Relaxed structures from a DFT study of an O vacancy near the interface of amorphous La2O3 on amorphous HfO2

They can include metastable forms and reference structures, such as a clean host or a free molecule. Learned potentials proposed many of the starting structures, and made any amorphous part.

A periodic cell (Hf80La72O267, charge -1, net moment 1 μB), relaxed in HSE06:
419
Lattice="11 11 0 -11 11 0 0 0 24.8596" pbc="T T T"
La -9.01 9.185 0.094
La 1.982 9.154 0.1
La 1.184 4.659 0.3
O 4.432 6.143 0.338
Hf -1.325 7.106 0.344
La 1.187 15.679 0.282
O 4.433 17.155 0.296
Hf -1.335 18.122 0.335
O -2.702 13.164 0.389
O 8.272 13.156 0.358
O 0.578 18.41 0.843
O 0.58 7.381 0.876
La -3.407 10.528 0.908
La 7.571 10.519 0.873
O -10.27 10.839 0.888
O 0.748 10.841 0.879
La -6.601 12.921 1.121
La 4.395 12.925 1.086
O -2.149 8.501 1.447
O -2.145 19.518 1.448
O 0.305 2.995 1.511
La -3.396 4.34 1.46
O 0.326 14.014 1.494
La -3.386 15.361 1.472
O -5.09 8.581 1.564
O 5.916 8.595 1.558
O -1.485 5.607 1.705
O -1.467 16.627 1.704
O 2.9 8.54 2.065
O -8.104 8.564 2.055
O -4.96 11.579 2.299
O 6.033 11.589 2.259
O -7.199 14.753 2.411
O 3.807 14.753 2.384
La 4.037 5.954 2.841
La 4.039 16.95 2.826
O -4.61 5.703 3.043
La -10.203 11.783 2.982
La 0.795 11.779 2.974
O 3.281 11.808 3.144
O -4.607 16.719 3.055
La -6.42 9.758 3.225
La 4.573 9.761 3.212
O -7.718 11.807 3.166
La 0.811 7.945 3.321
La 0.8 18.957 3.292
La -3.286 7.687 3.413
O -1.465 11.186 3.446
La -3.285 18.704 3.416
O -2.834 3.473 3.537
O 9.543 11.19 3.463
O -2.822 14.498 3.548
La -0.361 4.248 3.681
O 1.592 5.853 3.723
La -0.346 15.261 3.671
O 1.594 16.865 3.684
La 7.594 12.237 3.995
La -3.394 12.267 3.999
O 1.025 2.577 4.537
O -1.252 7.847 4.462
O -4.402 9.345 4.507
O 6.596 9.371 4.496
O -9.886 9.987 4.463
O 1.113 9.994 4.46
O 1.03 13.579 4.523
La 3.509 13.739 4.538
O -1.248 18.852 4.461
La -7.493 13.743 4.556
O 4.287 4.946 5.037
O -7.125 8.232 5.03
O 3.871 8.234 5.023
O 4.283 15.942 5.019
La -4.401 4.526 5.237
O -5.185 13.284 5.266
O 5.812 13.276 5.262
La -4.404 15.539 5.252
La -1.11 10.066 5.669
La 9.898 10.068 5.675
O -3.665 6.646 5.808
O -3.665 17.662 5.814
O -0.917 4.366 5.858
O -0.892 15.378 5.852
La -8.331 10.432 6.213
La 2.666 10.438 6.21
O -2.561 11.857 6.17
O 8.435 11.85 6.171
La 2.624 6.392 6.337
La 2.629 17.398 6.335
O 0.69 7.615 6.533
La -5.295 8.248 6.535
La 5.697 8.258 6.531
O 0.694 18.614 6.547
La -1.382 6.55 6.617
La -1.377 17.556 6.616
O 2.872 12.935 6.739
O -8.129 12.932 6.751
La 0.556 2.629 6.906
La 0.56 13.641 6.897
O -5.917 10.468 7.121
O 5.077 10.475 7.116
O 0.592 10.852 7.145
O -10.403 10.853 7.152
La -4.431 12.243 7.401
La 6.571 12.245 7.402
O 1.711 4.533 7.648
O 1.72 15.536 7.647
O -1.865 8.81 7.653
O -1.857 19.813 7.661
O -7.953 8.736 7.842
O 3.043 8.735 7.836
O 4.315 5.854 7.902
O 4.319 16.858 7.896
O -4.537 14.531 7.98
O 6.468 14.53 7.988
La -7.079 14.513 8.291
La 3.924 14.515 8.283
La 0.645 8.858 8.526
La 0.647 19.858 8.538
O -1.374 5.94 8.901
O -1.367 16.938 8.897
O -5.086 8.175 9.091
O 5.908 8.186 9.078
O 0.499 2.374 9.315
O 0.495 13.385 9.308
La -6.653 9.992 9.362
La 4.34 9.999 9.356
O -3.556 11.285 9.506
O 7.441 11.291 9.514
La -3.271 4.808 9.584
O -6.542 12.377 9.585
O 4.458 12.382 9.577
La -3.276 15.814 9.572
La -2.949 9.008 9.667
La 8.046 9.009 9.666
La 0.575 4.926 9.896
La 0.579 15.934 9.899
La 3.959 6.671 9.964
O 1.688 7.109 10.004
O -8.91 10.339 10.025
O 2.081 10.349 10.011
La 3.966 17.663 9.97
O 1.7 18.107 10.008
La -1.292 12.032 10.203
La 9.715 12.025 10.217
O 2.881 4.059 10.366
O -0.762 9.657 10.363
O 2.887 15.064 10.363
O -0.76 20.645 10.377
O -1.86 3.386 10.574
O -1.87 14.39 10.57
La -8.863 12.451 10.713
La 2.129 12.458 10.702
O -5.109 15.108 11.127
O 5.894 15.1 11.132
La -4.886 12.814 11.316
La 6.118 12.799 11.309
O 3.91 8.618 11.539
O -7.081 8.6 11.557
O -3.161 5.965 11.746
O -3.19 16.999 11.699
La 1.302 8.874 11.75
La 1.323 19.863 11.766
O -2.664 12.207 12.133
O 8.346 12.205 12.143
O 0.09 1.373 12.21
O 0.079 12.368 12.204
O 4.416 5.933 12.309
O -3.356 9.562 12.322
O 7.655 9.56 12.306
O 4.425 16.922 12.319
O 0.911 4.688 12.394
O -0.232 7.159 12.366
O -7.163 12.701 12.386
O 3.832 12.689 12.372
O 0.921 15.669 12.403
O -0.204 18.129 12.353
La 3.14 3.972 12.752
Hf -4.639 5.165 12.82
La 3.141 14.964 12.752
Hf -4.637 16.182 12.812
La -1.393 3.254 12.896
La -1.396 14.251 12.886
La -2.346 7.699 13.107
La -2.319 18.691 13.067
O -8.961 10.742 13.213
O 2.018 10.736 13.217
Hf -6.762 7.724 13.322
Hf 4.224 7.739 13.302
O 7.196 14.335 13.356
O -3.801 14.353 13.354
O 2.221 7.501 13.531
O 6.215 7.228 13.646
Hf -2.982 11.002 13.626
Hf 8.041 10.979 13.625
O -4.983 11.802 13.593
O 6.012 11.789 13.587
O 2.235 18.483 13.555
O -4.77 7.205 13.677
Hf 0.726 6.194 13.792
Hf 0.73 17.182 13.808
Hf -7.132 11.402 14.006
Hf 3.848 11.396 13.996
Hf 0.413 0.596 14.126
O -1.152 9.902 14.111
O 9.885 9.901 14.094
Hf 0.388 11.589 14.126
O -6.598 9.461 14.416
O 4.398 9.466 14.407
O -5.823 15.384 14.443
O -1.419 1.523 14.545
O -1.445 12.522 14.538
O 5.2 15.388 14.464
O 1.325 2.301 14.614
O 1.307 13.283 14.626
O -0.415 4.601 14.719
O -0.419 15.577 14.715
O -3.081 16.88 14.748
O 2.366 5.065 14.857
O -3.092 5.865 14.853
O 2.374 16.032 14.869
O -0.68 7.274 15.038
Hf -4.713 13.519 14.98
Hf 6.278 13.47 14.952
O -0.681 18.262 15.011
O -6.79 12.996 15.101
O 4.179 13.007 15.074
O 4.417 7.088 15.448
O -3.356 8.986 15.44
O 7.682 9.009 15.396
O -6.55 7.068 15.469
O 7.484 11.774 15.647
Hf -4.451 7.135 15.75
Hf 6.567 7.158 15.695
O -3.538 11.796 15.675
O -8.291 10.885 15.905
O 2.708 10.875 15.903
Hf 1.117 3.73 15.966
Hf 1.107 14.72 15.966
Hf -1.275 19.948 16.04
O -2.962 3.284 16.059
Hf 4.098 4.973 16.086
Hf -1.285 8.983 16.065
O -2.939 14.367 16.059
Hf 4.11 15.898 16.11
Hf -1.651 16.44 16.126
Hf -1.566 5.535 16.155
O -0.028 11.003 16.176
O 10.979 11.012 16.18
Hf -7.064 9.114 16.41
Hf 3.94 9.102 16.404
O -5.898 11.019 16.511
O 5.111 11.044 16.479
Hf -1.755 12.475 16.671
Hf 9.274 12.454 16.663
O 2.91 3.464 16.834
O 0.431 5.66 16.913
O -5.538 14.046 16.898
O 5.439 14.048 16.863
O 2.891 14.437 16.86
O 0.375 16.658 16.886
Hf -4.181 10.267 17.043
Hf 6.824 10.277 17.014
O -4.991 16.604 16.991
O -2.33 18.195 17.02
O -2.298 7.243 17.064
O 5.771 8.486 17.142
O -0.305 2.892 17.164
O -5.079 5.587 17.193
O 2.229 8.356 17.193
O -5.253 8.46 17.207
Hf 3.756 12.537 17.16
Hf -7.222 12.565 17.175
O -0.308 13.881 17.17
O 2.211 19.378 17.168
O 8.82 10.444 17.424
O -2.185 10.459 17.435
Hf 1.445 10.34 17.555
Hf -9.557 10.351 17.554
O 3.334 17.041 17.631
O 3.461 6.022 17.737
O -0.164 8.972 17.741
O -0.163 19.945 17.733
Hf 7.112 14.672 17.844
Hf -3.898 14.711 17.937
O -2.252 4.91 18.014
O -2.214 15.882 18.048
O -9.139 12.385 18.05
O 1.849 12.365 18.051
O -3.076 12.841 18.22
O 7.889 12.818 18.199
O -7.53 10.287 18.268
O 3.488 10.301 18.252
Hf 1.416 17.588 18.296
Hf 1.507 6.57 18.357
Hf 5.146 6.048 18.915
O 1.455 4.49 19.023
Hf -6.17 6.253 18.962
O -4.761 10.303 18.994
O 6.217 10.298 18.966
O 1.413 15.506 19.007
O -0.894 1.045 19.117
O 4.61 12.7 19.131
Hf 0.579 2.622 19.176
Hf -2.115 6.522 19.198
O -2.525 8.501 19.25
O 8.47 8.487 19.221
O -0.88 12.026 19.172
O -6.393 12.673 19.158
Hf 0.563 13.618 19.171
Hf -2.121 17.512 19.169
Hf -1.136 9.992 19.339
Hf 9.84 10.001 19.316
O -4.162 6.518 19.63
O -0.161 6.934 19.638
O -10.089 10.306 19.569
O 0.941 10.286 19.57
O -0.146 17.956 19.661
O 4.449 15.56 19.835
O 4.409 4.546 19.947
Hf -6.55 10.769 19.941
Hf 4.456 10.803 19.928
O -3.956 14.305 19.949
O 7.028 14.424 19.852
O -6.22 7.928 20.086
Hf 6.672 8.601 20.108
O 2.709 17.634 20.084
O 2.513 6.685 20.226
O 4.902 7.631 20.156
Hf -4.318 8.623 20.166
O -1.067 3.281 20.313
Hf 8.433 12.846 20.337
O -1.058 14.267 20.331
Hf -2.559 12.81 20.384
O -2.532 10.708 20.81
O 8.47 10.742 20.779
O 1.725 13.61 20.837
Hf -5.746 13.807 20.825
Hf 5.262 13.847 20.775
Hf 2.431 15.671 20.82
O 1.71 2.596 20.864
Hf 2.44 4.659 20.856
O -7.875 9.615 21.128
O 3.167 9.555 21.072
O -0.672 20.102 21.244
O -1.936 5.849 21.297
O -0.632 9.099 21.251
O -1.94 16.833 21.281
O -5.298 9.927 21.407
O 5.675 9.912 21.373
O 0.621 5.156 21.519
Hf -9.79 9.926 21.477
Hf 1.258 9.907 21.473
O 0.643 16.189 21.51
O 4.095 12.03 21.644
O 6.692 12.671 21.622
O -6.906 12.024 21.66
O -4.328 12.612 21.726
Hf -7.393 7.644 21.841
Hf 3.611 7.576 21.816
O -3.438 7.936 21.816
O 7.529 7.912 21.76
Hf -0.138 6.989 21.925
Hf -0.191 18.002 21.918
O 3.736 14.49 22.022
O -7.273 14.463 22.083
Hf -0.904 4.015 22.28
Hf -0.897 15.02 22.272
O 6.12 15.229 22.307
O -1.928 2.175 22.408
O -1.92 13.173 22.43
O -4.876 15.196 22.35
O 1.527 19.108 22.434
Hf -3.64 5.935 22.506
O 1.539 8.126 22.493
Hf 8.55 9.534 22.514
Hf -3.643 16.918 22.511
O 2.985 5.801 22.637
Hf -2.398 9.532 22.551
O 2.997 16.832 22.581
O -5.618 6.675 22.694
O -9.904 11.402 22.716
O 1.117 11.416 22.672
O 5.38 6.625 22.754
Hf -8.525 12.989 22.845
Hf 2.484 13 22.808
Hf -5.973 10.727 23.128
Hf 4.991 10.681 23.107
O -1.335 19.035 23.342
O 0.627 3.088 23.387
O -2.613 4.378 23.43
O -1.278 8.034 23.36
O 0.639 14.102 23.365
O -2.597 15.376 23.437
Hf -3.742 13.551 23.519
Hf 7.251 13.551 23.483
Hf 4.512 4.742 23.65
O -6.881 8.826 23.641
Hf 4.509 15.76 23.613
O -0.38 5.714 23.674
O 4.111 8.806 23.65
O -0.383 16.727 23.664
O -4.29 9.434 23.832
O 6.693 9.413 23.803
O -1.899 10.701 23.992
O 9.075 10.697 23.951
O -7.61 11.568 24.144
O 3.381 11.573 24.122
O 6.063 11.957 24.183
O -4.933 11.968 24.267
O 3.06 3.364 24.421
O 3.073 14.386 24.372
O -3.579 6.615 24.451
O -3.573 17.614 24.466
La -0.537 1.4 24.58
Hf -5.311 7.741 24.641
Hf 5.676 7.719 24.648
La -0.517 12.415 24.579
O -5.136 14.61 24.816
O 5.858 14.611 24.77

A periodic cell (Hf80La72O267, charge -2, net moment 2 μB), relaxed in HSE06:
419
Lattice="11 11 0 -11 11 0 0 0 24.8596" pbc="T T T"
La -9.021 9.169 0.085
La 1.997 9.153 0.097
La 1.189 4.654 0.295
O 4.441 6.136 0.337
Hf -1.318 7.1 0.333
La 1.191 15.68 0.286
O 4.437 17.154 0.299
Hf -1.344 18.118 0.32
O -2.702 13.155 0.39
O 8.277 13.161 0.363
O 0.581 18.392 0.845
O 0.586 7.382 0.864
La -3.405 10.524 0.904
La 7.57 10.518 0.872
O -10.267 10.829 0.89
O 0.758 10.836 0.884
La -6.601 12.921 1.114
La 4.401 12.927 1.081
O -2.14 8.49 1.445
O -2.131 19.524 1.449
O 0.313 2.987 1.514
La -3.387 4.339 1.454
O 0.321 14.014 1.504
La -3.384 15.365 1.453
O -5.083 8.577 1.565
O 5.919 8.58 1.563
O -1.466 5.596 1.694
O -1.477 16.64 1.722
O -8.103 8.558 2.05
O 2.903 8.527 2.07
O -4.962 11.574 2.296
O 6.029 11.59 2.261
O -7.212 14.752 2.406
O 3.8 14.752 2.385
La 4.036 5.957 2.826
La 4.039 16.949 2.824
O -4.608 5.703 3.042
La -10.196 11.779 2.982
La 0.797 11.779 2.975
O -4.608 16.713 3.05
La -6.422 9.755 3.222
La 4.579 9.755 3.208
O -7.716 11.802 3.179
O 3.279 11.801 3.157
La 0.802 7.941 3.305
La 0.79 18.953 3.276
La -3.288 7.687 3.411
O -1.468 11.183 3.439
La -3.279 18.698 3.4
O -2.832 3.474 3.537
O 9.551 11.197 3.47
O -2.823 14.496 3.538
La -0.357 4.243 3.679
O 1.586 5.853 3.713
La -0.352 15.26 3.667
O 1.593 16.868 3.69
La 7.595 12.238 3.994
La -3.395 12.268 3.991
O 1.028 2.574 4.54
O -1.254 7.843 4.462
O -4.401 9.344 4.506
O 6.605 9.369 4.489
O -9.886 9.978 4.459
O 1.105 9.985 4.454
O 1.031 13.578 4.524
La 3.51 13.738 4.538
O -1.249 18.854 4.463
La -7.495 13.747 4.556
O 4.286 4.951 5.031
O -7.122 8.231 5.033
O 3.879 8.239 5.026
O 4.284 15.942 5.017
La -4.4 4.526 5.236
La -4.403 15.543 5.23
O -5.183 13.289 5.263
O 5.814 13.277 5.259
La -1.113 10.063 5.663
La 9.898 10.066 5.67
O -3.667 6.646 5.809
O -0.899 15.375 5.85
O -3.665 17.658 5.81
O -0.917 4.362 5.857
La -8.331 10.435 6.208
La 2.669 10.441 6.197
O 8.428 11.847 6.169
O -2.561 11.857 6.162
La 2.63 6.396 6.34
La 2.625 17.398 6.331
O 0.688 7.605 6.539
La -5.295 8.248 6.537
La 5.708 8.264 6.523
La -1.382 6.545 6.619
La -1.379 17.553 6.616
O 0.691 18.609 6.556
O 2.874 12.938 6.739
O -8.127 12.932 6.751
La 0.557 2.629 6.912
La 0.56 13.64 6.896
O -5.918 10.471 7.121
O 5.081 10.479 7.109
O -10.402 10.855 7.147
O 0.592 10.853 7.134
La -4.429 12.243 7.398
La 6.569 12.25 7.404
O 1.713 4.532 7.648
O 1.719 15.535 7.643
O -1.865 8.807 7.651
O -1.863 19.814 7.657
O -7.959 8.746 7.841
O 3.033 8.749 7.822
O 4.313 5.853 7.907
O 4.314 16.864 7.895
O -4.544 14.518 8.007
O 6.466 14.538 7.98
La -7.08 14.51 8.296
La 3.921 14.517 8.287
La 0.644 8.865 8.519
La 0.646 19.86 8.539
O -1.373 5.931 8.902
O -1.368 16.938 8.895
O -5.089 8.181 9.089
O 5.906 8.191 9.068
O 0.498 2.377 9.323
La 4.334 9.999 9.349
O 0.496 13.384 9.306
La -6.659 9.997 9.363
O -3.551 11.287 9.496
O 7.448 11.301 9.514
La -3.272 4.805 9.588
O -6.553 12.377 9.593
O 4.464 12.38 9.576
La -3.279 15.818 9.581
La -2.95 9.015 9.669
La 8.039 9.015 9.66
La 0.579 4.93 9.906
La 0.573 15.932 9.903
La 3.966 6.659 9.978
O 1.693 7.11 10
O -8.916 10.345 10.03
O 2.079 10.353 10.007
La 3.962 17.665 9.971
O 1.7 18.11 10.006
La -1.293 12.041 10.206
La 9.712 12.025 10.239
O 2.887 4.069 10.373
O -0.762 9.667 10.355
O 2.887 15.065 10.363
O -0.763 20.637 10.382
O -1.873 3.38 10.584
O -1.85 14.414 10.584
La -8.865 12.456 10.729
La 2.129 12.458 10.709
O -5.104 15.116 11.14
O 5.893 15.097 11.136
La -4.894 12.829 11.321
La 6.128 12.795 11.319
O 3.907 8.612 11.525
O -7.081 8.603 11.556
O -3.168 5.971 11.741
La 1.301 8.874 11.744
O -3.224 17.038 11.671
La 1.32 19.872 11.769
O -2.672 12.212 12.123
O 0.091 1.386 12.222
O 8.345 12.205 12.163
O 0.077 12.365 12.201
O 4.42 5.934 12.325
O -3.35 9.559 12.312
O 7.659 9.578 12.288
O 4.424 16.924 12.316
O -0.202 18.119 12.336
O 0.912 4.691 12.398
O -0.236 7.159 12.358
O -7.162 12.713 12.395
O 3.837 12.695 12.369
O 0.927 15.662 12.4
La 3.143 3.977 12.775
Hf -4.64 5.169 12.824
La 3.148 14.963 12.76
Hf -4.628 16.198 12.838
La -1.399 3.25 12.913
La -1.397 14.253 12.9
La -2.317 18.705 13.028
La -2.346 7.696 13.111
O -8.961 10.755 13.204
O 2.023 10.752 13.203
Hf -6.762 7.725 13.323
Hf 4.22 7.749 13.3
O -3.808 14.35 13.35
O 7.19 14.339 13.363
O 2.213 7.511 13.522
O 2.234 18.486 13.549
O 6.213 7.256 13.644
Hf -2.982 11.003 13.617
O -4.985 11.796 13.586
O 6.007 11.797 13.603
O -4.773 7.206 13.679
Hf 8.034 10.966 13.652
Hf 0.721 6.198 13.796
Hf 0.735 17.177 13.795
Hf -7.131 11.399 14.009
Hf 3.849 11.417 14.003
Hf 0.418 0.606 14.14
O -1.154 9.894 14.114
O 9.911 9.909 14.075
Hf 0.396 11.587 14.125
O -6.599 9.459 14.415
O 4.379 9.482 14.389
O -1.453 12.504 14.514
O -5.831 15.386 14.461
O 5.206 15.414 14.476
O -1.414 1.525 14.561
O 1.338 2.312 14.624
O 1.274 13.298 14.626
O -0.409 4.597 14.724
O -0.428 15.595 14.712
O -3.087 16.855 14.673
O -3.09 5.865 14.848
O 2.354 5.093 14.862
O 2.369 16.032 14.866
O -0.684 7.267 15.035
Hf -4.717 13.519 14.982
Hf 6.27 13.485 14.962
O -0.672 18.271 14.992
O -6.784 12.986 15.107
O 4.161 13.047 15.063
O 7.658 9.123 15.292
O 4.391 7.104 15.434
O -3.357 8.971 15.447
O -6.557 7.07 15.47
Hf 6.605 7.189 15.684
O -3.542 11.778 15.667
O 7.485 11.823 15.663
Hf -4.455 7.124 15.753
O -8.299 10.876 15.892
O 2.691 10.896 15.893
Hf 1.135 3.741 15.98
O -2.93 14.331 16.039
Hf 1.081 14.736 15.976
Hf -1.308 19.963 16.015
O -2.956 3.326 16.073
Hf 4.094 5.049 16.099
Hf -1.289 8.965 16.065
Hf 4.091 15.904 16.119
Hf -1.644 16.543 16.098
O -0.031 0.033 16.189
Hf -1.577 5.498 16.164
O -0.032 11.013 16.175
Hf -7.068 9.112 16.415
Hf 3.925 9.11 16.381
O -5.9 11.008 16.512
O 5.093 11.084 16.451
Hf -1.749 12.463 16.636
Hf 9.283 12.458 16.694
O 2.943 3.492 16.825
O -2.464 18.29 16.842
O 0.427 5.668 16.92
O -5.497 14.005 16.919
O 5.426 14.055 16.871
O 2.867 14.44 16.867
O 0.368 16.664 16.879
Hf -4.179 10.257 17.038
Hf 6.803 10.308 16.997
O -4.994 16.611 16.964
O -2.3 7.22 17.062
O 5.765 8.529 17.061
O -0.311 2.919 17.16
O -5.085 5.586 17.197
O 2.212 8.362 17.166
O -5.255 8.453 17.211
Hf 3.744 12.549 17.166
Hf -7.208 12.575 17.176
O -0.295 13.846 17.185
O 2.213 19.388 17.183
O 8.799 10.416 17.42
O -2.182 10.467 17.439
Hf -9.561 10.352 17.543
Hf 1.442 10.34 17.554
O 3.321 17.042 17.638
O -0.171 8.972 17.737
O -0.174 19.932 17.698
O 3.485 6.066 17.778
Hf -3.849 14.695 17.902
Hf 7.099 14.681 17.856
O -2.252 4.899 18.038
O -9.138 12.401 18.024
O -2.203 15.94 17.987
O 1.852 12.355 18.079
O 3.493 10.29 18.236
O 7.865 12.813 18.198
O -3.007 12.85 18.225
O -7.534 10.306 18.267
Hf 1.367 17.585 18.333
Hf 1.523 6.58 18.351
Hf 5.256 6.085 18.937
O -0.9 1.032 19.042
O 1.467 4.483 19.007
Hf -6.183 6.254 18.963
O -4.759 10.309 18.99
O 6.222 10.259 18.955
O 1.401 15.512 19.021
O 4.619 12.682 19.129
Hf 0.583 2.616 19.166
Hf -2.116 6.521 19.2
O -2.53 8.5 19.236
O -6.398 12.677 19.16
Hf 0.555 13.615 19.188
Hf -1.132 9.98 19.348
Hf 9.838 9.958 19.294
O -0.849 12.009 19.272
Hf -2.297 17.408 19.334
O -2.495 19.413 19.273
O -4.165 6.517 19.63
O -0.165 6.936 19.641
O 0.955 10.243 19.564
O -10.096 10.303 19.554
O -0.143 17.945 19.696
O 4.456 15.549 19.83
O 4.456 4.56 19.932
Hf -6.545 10.776 19.938
Hf 4.467 10.777 19.922
O -3.949 14.299 19.922
O 7.031 14.418 19.86
O 4.863 7.673 20.143
O -6.218 7.932 20.084
Hf 6.688 8.568 20.134
O 2.72 17.629 20.092
O 2.472 6.695 20.25
Hf -4.315 8.626 20.164
O -1.061 3.25 20.31
Hf 8.434 12.831 20.323
O -1.068 14.293 20.339
Hf -2.55 12.806 20.398
Hf 2.457 4.663 20.831
O -2.552 10.685 20.813
O 8.494 10.744 20.761
O 1.729 13.611 20.846
Hf -5.737 13.819 20.817
Hf 5.262 13.832 20.775
Hf 2.44 15.668 20.826
O 1.714 2.584 20.85
O -7.865 9.621 21.121
O 3.169 9.566 21.089
O -0.654 20.112 21.241
O -1.929 5.835 21.295
O -0.631 9.098 21.255
O -1.893 16.814 21.345
O -5.298 9.925 21.408
O 5.687 9.918 21.377
O 0.626 5.13 21.503
Hf -9.781 9.931 21.464
Hf 1.259 9.908 21.478
O 0.668 16.178 21.547
O 4.102 12.029 21.639
O 6.701 12.663 21.619
O -6.896 12.026 21.663
O -4.314 12.618 21.718
Hf -7.384 7.647 21.839
Hf 3.607 7.577 21.817
O -3.435 7.928 21.809
O 7.561 7.936 21.836
Hf -0.115 6.973 21.909
Hf -0.166 18.001 21.904
O 3.744 14.487 22.025
O -7.283 14.466 22.064
Hf -0.899 4.004 22.276
Hf -0.893 15.018 22.297
O 6.128 15.221 22.311
O -1.926 2.169 22.409
O -1.905 13.159 22.44
O -4.894 15.17 22.356
Hf -3.665 16.907 22.447
O 1.548 19.114 22.426
Hf -3.631 5.93 22.506
O 1.535 8.135 22.507
Hf 8.593 9.541 22.507
O 2.977 5.796 22.636
Hf -2.394 9.519 22.55
O 3.014 16.835 22.584
O 5.365 6.625 22.749
O -5.607 6.673 22.698
O -9.903 11.401 22.709
O 1.118 11.418 22.675
Hf -8.524 12.99 22.832
Hf 2.491 12.996 22.811
Hf -5.977 10.723 23.127
Hf 4.999 10.676 23.106
O -1.28 8.005 23.342
O 0.63 3.079 23.385
O -2.603 4.376 23.434
O 0.647 14.092 23.383
O -2.615 15.364 23.43
O -1.26 19.072 23.356
Hf -3.743 13.55 23.516
Hf 7.258 13.548 23.48
Hf 4.508 4.742 23.644
O -6.878 8.823 23.644
O 4.113 8.805 23.649
Hf 4.518 15.758 23.614
O -0.36 5.701 23.665
O -0.386 16.713 23.688
O -4.285 9.426 23.832
O 6.681 9.43 23.824
O -1.884 10.678 23.999
O 9.068 10.712 23.961
O -7.612 11.567 24.141
O 3.384 11.573 24.125
O 6.06 11.971 24.183
O -4.932 11.959 24.264
O 3.063 3.359 24.411
O 3.082 14.387 24.374
O -3.574 6.609 24.455
O -3.557 17.628 24.46
La -0.533 1.397 24.584
Hf -5.306 7.736 24.64
Hf 5.7 7.715 24.637
La -0.515 12.405 24.582
O -5.142 14.6 24.821
O 5.865 14.615 24.777
